First-principles data

Q: What does r2SCAN+U give for La3Cu28ScO48 (R3)?
A: The calculated band gap is 0.63 eV.

Task: estimate the DFT (r2SCAN) result for a tetragonal CaRhGe₃(100) slab (I4mm, #107).
Answer: surface energy 0.88 J/m²